Simulation summary

PBEsol run on ZrCrAlC (No. 187) finished: formation energy = -0.34 eV/atom
MS-B86bl run on Bi₃CuGeSe₇ (No. 173) (remark: doubtful: it includes the strain energy of another functional's geometry) finished: formation energy = -0.21 eV/atom
PBEsol run on Y₂TaNbO₈ (No. 5) finished: formation energy = -3.33 eV/atom
r2SCAN run on Sr₂RuH₆ (No. 225) finished: formation energy = -0.70 eV/atom
LDA run on lead dioxide (No. 62) (remark: doubtful: it includes the strain energy of another functional's geometry) finished: formation energy = -1.23 eV/atom [observed: PbO2 (plattnerite, P42/mnm): formation enthalpy -277.4 kJ/mol, or -0.9584 eV/atom (298.15 K)]
rMS-RPBEl run on CuPdBiSe3 (P212121) (remark: doubtful: it includes the strain energy of another functional's geometry) finished: formation energy = -0.22 eV/atom
PBEsol run on WMo₂CrC₄ (No. 44) finished: formation energy = -0.15 eV/atom
PBEsol run on beta-MoSi2 (P6222) finished: formation energy = -0.57 eV/atom [observed: MoSi2 (I4/mmm): formation enthalpy -131.4 kJ/mol (298 K)]
OFR2 run on Ga2GeSe (I-42d) (remark: doubtful: it includes the strain energy of another functional's geometry) finished: formation energy = -0.31 eV/atom
BEEF-vdW run on Ti₂Nb₂GaC₃ (No. 194) (remark: doubtful: it includes the strain energy of another functional's geometry) finished: formation energy = -0.72 eV/atom
HSE06 run on LaCu₂F₆ (No. 12) (remark: doubtful: it includes the strain energy of another functional's geometry) finished: formation energy = -2.71 eV/atom
TM run on ScFe₄Ga₄Al₄ (No. 139) (remark: doubtful: it includes the strain energy of another functional's geometry) finished: formation energy = -0.40 eV/atom
r2SCAN+D3(BJ)-ATM run on Nb₄Ru₅Zn (No. 123) finished: formation energy = -0.29 eV/atom
HSE06 run on SrPb₂V₂O₈ (No. 166) finished: formation energy = -2.28 eV/atom
PET-MAD-S 1.6 (machine-learned potential) run on Na₁₀LiCuAs₄ (No. 10) finished: formation energy = -0.51 eV/atom
WC run on Mn4CuS8 (F-43m) (remark: not the ground state; doubtful: it includes the strain energy of another functional's geometry) finished: formation energy = -0.66 eV/atom
r2SCAN run on SrCaSe₄ (No. 125) finished: formation energy = -1.52 eV/atom
HSE06 run on CuNbO₃ (No. 148) finished: formation energy = -2.03 eV/atom
MACE-MPA-0 (machine-learned potential) run on Ta₅Mo₂ (No. 139) finished: formation energy = -0.12 eV/atom
PBEsol run on CoAgAl2 (P-3m1) finished: formation energy = -0.22 eV/atom
r2SCAN run on AgCu₃ (No. 129) finished: formation energy = 0.05 eV/atom
mBEEF run on SrScHfPt₂ (No. 119) (remark: doubtful: it includes the strain energy of another functional's geometry) finished: formation energy = -0.99 eV/atom
PBEsol run on Sc₈Fe₂InGa₅ (No. 139) finished: formation energy = -0.52 eV/atom
LDA run on CsPb₂F₅ (No. 139) (remark: doubtful: it includes the strain energy of another functional's geometry) finished: formation energy = -2.64 eV/atom